DFT results

crystal  case  method  remark  O K-edge XANES peak energy (peak 5 of 5) [eV]
amorphous phase of In-Ga-Zn-O with 1:1:2 cation stoichiometry  O atom (neighbours Zn at 1.90 Å (which has 4 O), Zn at 2.04 Å (4 O), In at 2.14 Å (5 O), In at 2.39 Å (6 O)), quenched, defect-free, sample ID 8, 1 eV broadening applied, energy calibrant: measured ZnO peak  r2SCAN with half a core hole  such values missed their lab check; a learned potential made the glass  541.4
amorphous phase of In-Ga-Zn-O with 10:1:1 cation stoichiometry  O atom (neighbours In at 2.01 Å (which has 6 O), In at 2.10 Å (6 O), In at 2.11 Å (6 O)), quenched, defect-free, sample ID 7, 1 eV broadening applied, energy calibrant: measured ZnO peak  LAK with a full core hole on r2SCAN geometries  such values missed their lab check; a learned potential made the glass  546.1
amorphous phase of In-Ga-Zn-O with 1:4:1 cation stoichiometry  O atom (neighbours Ga at 1.80 Å (which has 4 O), In at 2.07 Å (6 O), Zn at 2.09 Å (5 O)), quenched, defect-free, sample ID 7, 1 eV broadening applied, energy calibrant: measured ZnO peak  r2SCAN with half a core hole  such values missed their lab check; a learned potential made the glass  546.5
amorphous In-Ga oxide (In:Ga = 2:1)  O atom (neighbours In at 2.05 Å (which has 5 O), In at 2.06 Å (5 O), In at 2.16 Å (6 O); 2.6 Å from the defect) at an O vacancy (charge +2; the missing O was bonded to 4 In; nearest metals In at 2.3 Å, In at 2.4 Å, In at 2.5 Å, In at 2.8 Å and In at 3.0 Å), 1 eV broadening, energy scale calibrated to ZnO's measured peak  r2SCAN with half a core hole  such values missed their lab check; a learned potential made the glass  544.9
amorphous oxide of In and Ga in the atomic ratio 3:1  O atom (of a hydroxyl; neighbours Ga at 2.05 Å (which has 6 O), In at 2.15 Å (6 O); H at 0.973 Å; 0.97 Å from the defect) at interstitial H (charge +1; as a hydroxyl; nearest metals Ga at 2.2 Å, In at 2.6 Å, In at 3.0 Å, Ga at 3.1 Å and In at 3.2 Å), spectral broadening 1 eV, measured ZnO peak used as the energy calibration standard  r2SCAN with half a core hole  such values missed their lab check; a learned potential made the glass  546.7
amorphous oxide of Ga and Zn in the atomic ratio 1:1  O atom (neighbours Ga at 1.77 Å (which has 4 O), Zn at 1.93 Å (4 O), Zn at 2.06 Å (4 O)), quenched, defect-free, sample ID 2, 1 eV broadening applied, energy calibrant: measured ZnO peak  r2SCAN with a full core hole  such values missed their lab check; a learned potential made the glass  544.6
amorphous oxide of In and Zn in the atomic ratio 1:5  O atom (of a hydroxyl; neighbours Zn at 1.99 Å (which has 4 O), Zn at 2.04 Å (4 O), Zn at 2.10 Å (5 O); H at 0.966 Å; 0.97 Å from the defect) at interstitial H (charge +1; as a hydroxyl; nearest metals Zn at 2.3 Å, Zn at 2.4 Å, Zn at 2.4 Å, Zn at 2.5 Å and Zn at 2.9 Å), spectral broadening 1 eV, measured ZnO peak used as the energy calibration standard  r2SCAN with a full core hole  such values missed their lab check; a learned potential made the glass; includes a lasting rearrangement of the glass  546.2